Task: estimate the DFT (PBEsol) result for OsTi2 [Cmcm].
Answer: ω_ln 24.2 meV, defect-free London length λ_L 57 nm, superconducting coherence length in the clean limit 523 nm, superconducting gap anisotropy on the Fermi surface 156 % and λ⟨ω²⟩ 296 meV²

Q: What does r2SCAN meta-GGA give for CuNa5OTe2 [P4mm] (remark: without LO-TO splitting)?
A: The highest Γ-point phonon frequency is 688 cm⁻¹.